Computed values

Mo in No. 229, kink in the [001]-oriented step on the (110) surface, unreconstructed, from the vicinal (14 7 -1) surface with kinks 10.9 Å apart and terraces 6.6 Å wide, for the Mo atom with 7 neighbours within 3.25 Å by PBEsol => displacement u⊥ from the bulk lattice site (normal to the vicinal plane, positive outwards) -0.24 Å, average relative bond-length change Δd/d_bulk -4.0 %, occupied d-band center relative to the Fermi level -2.13 eV